{"formula": "Zn5Ga2Al2", "sg": "Imma, no. 74", "xc": "DFT-r2SCAN", "enthalpy of formation [eV atom⁻¹]": 0.11}